Task: estimate the r²SCAN+rVV10 result for LaHfSbO5 (P21/c).
Answer: formation enthalpy -3.03 eV atom⁻¹

Q: What does r2SCAN meta-GGA give for CuBO2 (I-4, no. 82)?
A: The formation enthalpy is -1.53 eV atom⁻¹.

Task: estimate the r²SCAN+U+rVV10 result for Co2Sb2O5 (P21/c, no. 14).
Answer: formation enthalpy -1.29 eV atom⁻¹

Task: estimate the r²SCAN+U result for AgNiFeHfO5 (Pmn21, no. 31).
Answer: formation enthalpy -2.01 eV atom⁻¹

Task: estimate the r2SCAN meta-GGA result for MoMn5C2 (Cmmm, no. 65).
Answer: formation enthalpy 0.07 eV atom⁻¹

Task: estimate the r2SCAN meta-GGA result for Mn4Rh4C (I4/mmm, no. 139).
Answer: formation enthalpy -0.34 eV atom⁻¹

Task: estimate the r2SCAN meta-GGA result for TaV2In (P4/mmm, no. 123).
Answer: formation enthalpy -0.06 eV atom⁻¹

Q: What does r2SCAN meta-GGA give for Sr2ZnSiS5 (Pbca, no. 61)?
A: The formation enthalpy is -1.58 eV atom⁻¹.

Task: estimate the HSE06 hybrid DFT result for Ca2ReO4 (Pbca).
Answer: formation enthalpy -2.39 eV atom⁻¹

Task: estimate the r2SCAN meta-GGA result for Ta2Au2Ge (I4/mmm, no. 139).
Answer: formation enthalpy -0.01 eV atom⁻¹

Task: estimate the r²SCAN+U result for Mo3O5 (P21/c).
Answer: formation enthalpy -1.93 eV atom⁻¹

Task: estimate the r2SCAN meta-GGA result for AlNb2N3 (R-3m).
Answer: formation enthalpy -1.36 eV atom⁻¹

Q: What does r²SCAN+U give for Ba2NiPdO5 (C2/m, no. 12)?
A: The formation enthalpy is -1.85 eV atom⁻¹.

Q: What does r2SCAN meta-GGA give for Ta2MoN (P21/c, no. 14)?
A: The formation enthalpy is -0.72 eV atom⁻¹.

Q: What does r²SCAN+rVV10 give for CuTiS2 (P-3, no. 147)?
A: The formation enthalpy is -1.14 eV atom⁻¹.

Task: estimate the r²SCAN+rVV10 result for GeSb2S7 (P1).
Answer: formation enthalpy -0.22 eV atom⁻¹